First-principles data

[HSE06 (relaxed in HSE06)] peroxide center from intrinsic hole trapping (q = +2) in InGaZnO₄ quenched to the amorphous state at 3 K/ps, in a few-Å radius around an O site at the VB edge, original nearest neighbors Ga 1.82 Å, Zn 1.89 Å, Zn 1.90 Å (remark: a learned potential made the glass; not checked against measurements, and a related check on crystals missed; one site in one model): (2+/0) thermodynamic transition level below the conduction band edge = 1.74 eV, (2+/0) thermodynamic transition level above the valence band edge = 1.03 eV